Computed values

* GaGeTe(0001) with a SrTiO3(110) overlayer: r2SCAN+rVV10 work of separation per unit area 0.28 J/m², minimum interfacial distance 3.03 Å, interfacial dipole shift 0.12 eV
* K2Pt(111) with a Cs2GeF6(111) overlayer: r2SCAN+rVV10 work of separation per unit area 0.25 J/m², minimum interfacial distance 2.83 Å, interfacial dipole shift -0.20 eV
* NaNO3(0001) with a CoSi2(111) overlayer: r2SCAN+rVV10 (remark: this method failed a lab check: work of separation) work of separation per unit area 1.01 J/m²
* AlInN2(110) [wurtzite (10-10)] with a La2Pd2O5(100) overlayer: r2SCAN+rVV10 work of separation per unit area 2.21 J/m², minimum interfacial distance 1.76 Å, interfacial dipole shift -1.06 eV